Simulation summary

DFT-r2SCAN predicts that a Br-on-Te substitution in wurtzite magnesium telluride (space group #186) (1/18 substitution) (remark: doubtful: the moment doesn't fit the electron count, so bands are partly filled on this k-mesh) has a net spin moment of the cell of 0.746 μB and a largest spin moment on one atom of 0.021 μB.

DFT-r2SCAN predicts that the (10-10) surface of MnNi5 (space group P-62m) (3.7 Å film) has a mean distance to the nearest neighbour of 2.374 Å, a distance between the film's outermost nuclei of 2.352 Å and a shortest distance between two atoms of 2.334 Å.